DFT results

With DFT (LDA), we obtain for Mg-Zr co-doped wurtzite Al0.75Sc0.25N with 2.08% Mg and 2.08% Zr on the cation sites (zero external stress, random alloy modelled by one Al34Sc12ZrMgN48 SQS) (remark: not checked against measurements) a lattice constant a of 3.218 Å and a lattice constant c of 4.950 Å.
With DFT-r2SCAN, we obtain for Lu-doped wurtzite AlN with Lu on 33.3% of cation sites ((0001) film, equibiaxial strain -3%, one SQS realization, cell contents Al32Lu16N48) (remark: not checked against measurements) a lattice constant a of 3.216 Å and a lattice constant c of 5.282 Å.
Calculations on wurtzite GaN with Sc on 16.7% of the cation sites ((0001) film at +3% biaxial strain, one quasi-random Ga40Sc8N48 cell) with DFT-PBEsol (remark: not checked against measurements) yield a lattice constant a of 3.335 Å and a lattice constant c of 5.083 Å.
With DFT-r2SCAN, we obtain for Hf0.5Zr0.5O2:Gd (Pca2₁, 6.25% cation-site substitution, 1.56% of O sites vacant for charge balance) ((001) film, equibiaxial strain +2%, one SQS realization, cell contents Hf15Zr15Gd2O63) (remark: not checked against measurements) a lattice constant a of 5.390 Å, a lattice constant b of 5.172 Å and a lattice constant c of 5.054 Å.
With r²SCAN+rVV10, we obtain for RP-phase Sr3Ti2O7 with 2 Sn_Ti per 2 f.u. (lowest arrangement found, stress-free, space group P21/m, the ideal Ruddlesden-Popper cell's axes a ≤ b) (remark: not checked against measurements) a lattice constant a of 3.976 Å, a lattice constant b of 3.976 Å, a lattice constant c of 20.412 Å, a volume per formula unit of 161.35 Å³, a mean bond angle at the anions that join octahedra of 171.1 degrees and a largest deviation of a cell angle from 90° of 0.3 degrees.
Calculations on nickel monoaluminide (Pm-3m) with DFT-r2SCAN yield a lattice constant a of 2.860 Å. As measured, NiAl (Pm-3m) has a = 2.887 Å (B2).
With r²SCAN+rVV10, we obtain for the 180° DW on (010) in o-Hf0.929Si0.071O2 (Pca21) (tetragonal distortion pattern reversed across the wall, polar layers aligned, Pbca-like at the wall, single random configuration of 168 sites) a lattice constant a (of a single domain) of 5.273 Å, a lattice constant b (of a single domain) of 4.994 Å and a lattice constant c (of a single domain) of 5.014 Å.
Calculations on BaGaGe (P63/mmc) with DFT-r2SCAN yield a lattice constant a of 4.321 Å and a lattice constant c of 20.660 Å.